First-principles data

gaseous ReF, name: rhenium monofluoride / ωB97X-D3(BJ) (remark: a ground state's spin is unsure) / d(Re–F) 1.845 Å
gaseous ReF⁺, sextet, cation of: rhenium monofluoride / ωB97X-D3(BJ) / d(Re–F) 1.818 Å